DFT results

We ran rSCAN on cubic Ba2MgO6Re (No. 225) (remark: doubtful) and found that its density of states within about 0.4 eV of the Fermi level is 0.306 states/eV per atom and its spin polarisation near the Fermi level is 90.84 %. We ran r²SCAN+rVV10 on a neutral Al vacancy (V_Al) (site 2 of 2) in D022 Al3Zr (supercell of 36 atoms) and found that its density of states within about 0.4 eV of the Fermi level is 0.416 states/eV per atom. When Cr-site vanadium in orthorhombic CrMnSb2 (No. 58) (with 12.5% vanadium) is calculated with PBEsol, the density of states within about 0.4 eV of the Fermi level is 0.638 states/eV per atom, the net spin moment of the cell is 42.42 μB and the largest spin moment on one atom is 2.946 μB. When N-site O (O_N) (next to 5 Mo and 1 W) in orthorhombic Mo3N4W (No. 42) (1 in every 12 substituted) is calculated with AM05, the density of states within about 0.4 eV of the Fermi level is 0.536 states/eV per atom. When B2 AlNi is calculated with optB86b-vdW, the density of states within about 0.4 eV of the Fermi level is 0.420 states/eV per atom. We ran LDA on tetragonal CSi6Sn (No. 111) and found that its density of states within about 0.4 eV of the Fermi level is 0.201 states/eV per atom and its energy of mixing from SnSi3 and CSi3 in the P-4m2 structure is 114.6 meV/atom. We ran PBE on Sn-site Ga (Ga_Sn) (site 3 of 3) in trigonal Au2In3Ni2Sn3 (No. 156) (with 11.1% gallium) and found that its density of states within about 0.4 eV of the Fermi level is 0.360 states/eV per atom. We ran rev-vdW-DF2 on C-site As (As_C) (next to 4 Ta) in trigonal C2SiTa (No. 156) (1 in every 16 substituted) and found that its density of states within about 0.4 eV of the Fermi level is 0.271 states/eV per atom. When Zr3TiN4 (Pm-3m) is calculated with optB88-vdW, the density of states within about 0.4 eV of the Fermi level is 0.402 states/eV per atom. We ran r2SCAN on a neutral Si-on-C antisite defect (Si_C) (next to 3 Nb and 1 Si) in rhombohedral C2NbSi (No. 160) (supercell of 28 atoms) and found that its density of states within about 0.4 eV of the Fermi level is 0.353 states/eV per atom. When trigonal PtSeTe (No. 156) is calculated with LDA, the density of states within about 0.4 eV of the Fermi level is 0.336 states/eV per atom. When hexagonal Ge2Mn3Pd3Si (No. 189) is calculated with LDA, the density of states within about 0.4 eV of the Fermi level is 0.514 states/eV per atom, the spin polarisation near the Fermi level is -51.96 % and the largest spin moment on one atom is 3.038 μB. We ran GFN1-xTB (tight binding) on a neutral S-on-Se antisite defect (S_Se) (site 4 of 5) in trigonal SSe5Ti2Zr (No. 156) (supercell of 36 atoms) and found that its density of states within about 0.4 eV of the Fermi level is 0.782 states/eV per atom. When trigonal Cu4NaO2S2 (No. 156) is calculated with PBEsol, the density of states within about 0.4 eV of the Fermi level is 0.337 states/eV per atom. We ran PBE on C-site Sb (Sb_C) in cubic C3GeSi4 (No. 215) (1 in every 12 substituted) and found that its density of states within about 0.4 eV of the Fermi level is 0.070 states/eV per atom. We ran PBE+D3(BJ) on Y-site Sc (Sc_Y) in monoclinic CIY (No. 12) (with 12.5% scandium) and found that its density of states within about 0.4 eV of the Fermi level is 0.264 states/eV per atom. When an atomically thin sheet of S2Ta is calculated with PBE (remark: doubtful), the density of states within about 0.4 eV of the Fermi level is 0.619 states/eV per atom. When a neutral Li interstitial defect (Li_i) in cubic Al4CuGaO8 (No. 216) (supercell of 28 atoms) is calculated with PBE, the density of states within about 0.4 eV of the Fermi level is 0.067 states/eV per atom. When a neutral H interstitial defect (H_i) in Pt (supercell of 27 atoms) is calculated with LAK (remark: doubtful), the density of states within about 0.4 eV of the Fermi level is 1.366 states/eV per atom. When hexagonal AlBBiPd6 (No. 174) is calculated with rev-vdW-DF2, the density of states within about 0.4 eV of the Fermi level is 0.352 states/eV per atom. We ran PBEsol on hexagonal CZr3 (No. 182) and found that its density of states within about 0.4 eV of the Fermi level is 0.985 states/eV per atom. We ran PBE on O-site N (N_O) in cubic Ba2CaO6Os (No. 225) (with 16.7% nitrogen) and found that its density of states within about 0.4 eV of the Fermi level is 0.224 states/eV per atom, its spin polarisation near the Fermi level is 23.08 %, its net spin moment of the cell is 0.828 μB and its largest spin moment on one atom is 0.530 μB. When a neutral Si vacancy (site 1 of 4) in Ge11Si4C (Pm) (32-atom cell) is calculated with PBE, the density of states within about 0.4 eV of the Fermi level is 0.186 states/eV per atom. When a neutral C interstitial defect (C_i) in rhombohedral Sb (supercell of 32 atoms) is calculated with PBE, the density of states within about 0.4 eV of the Fermi level is 0.317 states/eV per atom. We ran LAK on Si-site As (As_Si) (6-fold site) in trigonal NbReSi (No. 157) (1 in every 9 substituted) and found that its density of states within about 0.4 eV of the Fermi level is 0.427 states/eV per atom. When N-site C (C_N) (next to 2 Hf and 4 Sc) in cubic HfN4Sc3 (No. 221) (1 in every 16 substituted) is calculated with r2SCAN, the density of states within about 0.4 eV of the Fermi level is 0.129 states/eV per atom. When Mo-site Nb (Nb_Mo) in orthorhombic MoSi4Ti3 (No. 47) (1 in every 4, with -1.5% equibiaxial strain parallel to (010) in the ordered crystal's frame) is calculated with PBEsol, the density of states within about 0.4 eV of the Fermi level is 0.598 states/eV per atom. When Se-site Te (Te_Se) in hexagonal HfSSe (No. 187) (1 in every 8 substituted) is calculated with r²SCAN+D3(BJ) (remark: doubtful: the average over energy may be far from the value at the Fermi level itself, and can even change the other way), the density of states within about 0.4 eV of the Fermi level is 0.161 states/eV per atom. We ran PBE on trigonal Al2BeNi3 (No. 164) and found that its density of states within about 0.4 eV of the Fermi level is 0.497 states/eV per atom, its shear modulus (Hill average) is 58.55 GPa, its Young's modulus (Hill average) is 156.8 GPa, its highest zone-centre vibration of the computed cell is 361.1 cm⁻¹, its Drude plasma energy (mean over directions) is 7.085 eV and its Drude plasma energy (in the basal plane) is 7.071 eV. When a neutral Pt self-interstitial (Pt_i) in CaF2-type Ga2Pt (supercell of 24 atoms) is calculated with PW91, the density of states within about 0.4 eV of the Fermi level is 0.394 states/eV per atom. We ran PBEsol on Ni substituting for Si (site 1 of 5) in W4GeSi7 (Amm2) (1 in 21) and found that its density of states within about 0.4 eV of the Fermi level is 0.296 states/eV per atom. We ran PBE on a neutral Al vacancy (next to 6 Al, 1 Cu and 4 Ni) in PtNi2Cu2Al5 (P3m1) (30-atom cell) and found that its density of states within about 0.4 eV of the Fermi level is 0.393 states/eV per atom.